DFT results

compound & system & functional & remark & result \\
\hline
bare TiN(100) & Mo atom (bonded to O and 4 Cl, and to N of the surface) of intact adsorbed MoOCl4, coverage 0.86 per nm² & r²SCAN ΔSCF on r²SCAN+rVV10 geometries & not checked against measurements; partly dissociated, with a bond stretched by over 18%; may be in another magnetic state; less sure for a transition metal in a compound & ΔBE(Mo 3d5/2) vs. Mo bonded to O and 4 Cl in MoOCl4(g) (adsorbate-free surface work function added) -8.82 eV; initial-state part of the Mo 3d5/2 shift (relative to Mo bonded to O and 4 Cl in gaseous MoOCl4, after adding the adsorbate-free surface's work function) -5.01 eV; final-state (screening) part of the Mo 3d5/2 shift (relative to Mo bonded to O and 4 Cl in gaseous MoOCl4, after adding the adsorbate-free surface's work function) -3.81 eV \\
clean C54 TiSi2(001) surface & Mo atom (in Cl3Mo; bonded to 3 Cl, and to 2 Si and 2 Ti of the surface) of reacted MoCl5 (split into Cl3Mo (on Si and Ti) and 2 × Cl (on Ti)), coverage 0.64 × 10¹⁴ cm⁻² & RPBE ΔSCF on r²SCAN+rVV10 geometries & not checked against measurements; the thin slab distorts; the surface is metastable, as it has a lower form; may be in another magnetic state; other products may be lower; about the mean of a spin-split line; less sure for a transition metal in a compound & Mo 3d5/2 core-level shift vs. Mo bonded to 6 C in gaseous molybdenum hexacarbonyl (adsorbate-free surface work function added) -3.45 eV \\
distorted form of the adsorbate-free c-TaN(100) surface & Mo atom (bonded to O and 4 Cl, and to N and Ta of the surface) of intact adsorbed MoOCl4, coverage 0.65 × 10¹⁴ cm⁻² & r²SCAN ΔSCF on r²SCAN+rVV10 geometries & not checked against measurements; the thin slab distorts; the surface is metastable, as it has a lower form; partly dissociated, with a bond stretched by over 18%; the slab is probably too thin, so it may be 0.4 eV off; at best metastable, as a reacted form is lower; less sure for a transition metal in a compound & ΔBE(Mo 3d5/2) vs. Mo bonded to O and 4 Cl in MoOCl4(g) (adsorbate-free surface work function added) -8.40 eV; initial-state part of the Mo 3d5/2 shift (relative to Mo bonded to O and 4 Cl in gaseous MoOCl4, after adding the adsorbate-free surface's work function) -4.99 eV; final-state (screening) part of the Mo 3d5/2 shift (relative to Mo bonded to O and 4 Cl in gaseous MoOCl4, after adding the adsorbate-free surface's work function) -3.41 eV \\
bare β-Ga2O3 (010) surface & Mo atom (bonded to 2 O and 2 Cl, and to 2 O of the surface) of intact adsorbed MoO2Cl2, coverage 0.73 × 10¹⁴ cm⁻² & r²SCAN ΔSCF on r²SCAN+rVV10 geometries & not checked against measurements; the surface is metastable, as it has a lower form; at best metastable, as a reacted form is lower; less sure, as electrons probably drifted into a level that the hole pulls down; less sure for a transition metal in a compound & Mo 3d5/2 core-level shift relative to Mo bonded to 2 O and 2 Cl in gas-phase MoO2Cl2 -1.34 eV; screening part of the molybdenum 3d5/2 core-level shift measured from Mo with 2 O and 2 Cl bonded neighbours in MoO2Cl2 vapour -2.03 eV \\
hydroxylated monoclinic HfO2 (-111) facet with 2.3 terminal OH and 2.3 μ-OH groups per nm² & Mo atom (in Cl3HMoO; bonded to O and 3 Cl, and to 2 O of the surface) of the adsorbed product of the step O-MoCl4* + H2O → O-MoCl3(OH)* + HCl (earlier: MoCl5 binds at O-H and loses Cl as HCl), coverage 0.76 × 10¹⁴ cm⁻² & PBEsol ΔSCF on r²SCAN+rVV10 geometries & not checked against measurements; the product may have lower forms; about the mean of a spin-split line; functionals disagree widely; less sure for a transition metal in a compound & Mo 3d5/2 binding energy shift referenced to Mo bonded to 6 C in gaseous molybdenum hexacarbonyl 1.67 eV \\
bare Cu(110) surface & Mo atom (in ClMoO2; bonded to 2 O and Cl, and to 2 Cu of the surface) of the adsorbed product of the step MoO2Cl2 → MoO2Cl* + Cl*, coverage 0.93 × 10¹⁴ cm⁻² & r²SCAN ΔSCF on r²SCAN+rVV10 geometries & not checked against measurements; not fully relaxed in its magnetic state; the product may have lower forms; less sure for a transition metal in a compound & work-function-corrected Mo 3d5/2 BE shift (adsorbate-free surface Φ added) relative to Mo coordinated by 2 O and 2 Cl in gas-phase MoO2Cl2 -6.11 eV; ΔEB(Mo 3d5/2), initial-state part (vs. Mo bound to 2 O and 2 Cl in gas-phase MoO2Cl2, adsorbate-free surface WF added) -2.12 eV; final-state (screening) part of the Mo 3d5/2 shift (relative to Mo bonded to 2 O and 2 Cl in gaseous MoO2Cl2, after adding the adsorbate-free surface's work function) -3.99 eV \\
bare InP(110) surface & Mo atom (bonded to 2 O and 2 Cl, and to P of the surface) of intact adsorbed MoO2Cl2, coverage 0.68 × 10¹⁴ cm⁻² & HSE06 ΔSCF on r²SCAN+rVV10 geometries & not checked against measurements; less sure, as electrons probably drifted into a level that the hole pulls down; less sure for a transition metal in a compound & Mo 3d5/2 core-level shift relative to Mo bonded to 2 O and 2 Cl in gas-phase MoO2Cl2 -3.24 eV \\
(101) surface of α-cristobalite SiO2 with a single-silanol density of 4.9 nm⁻² & Mo atom (in C6H18MoN3; bonded to 3 N, and to O of the surface) of the adsorbed product of the step O-H* + Mo(NMe2)4 → O-Mo(NMe2)3* + HNMe2, coverage 0.61 × 10¹⁴ cm⁻² & PBEsol ΔSCF on r²SCAN+rVV10 geometries & not checked against measurements; the product may have lower forms; less sure for a transition metal in a compound & core-level Mo 3d5/2 binding-energy shift (relative to Mo bonded to 4 N in gaseous Mo(NMe2)4) 1.02 eV \\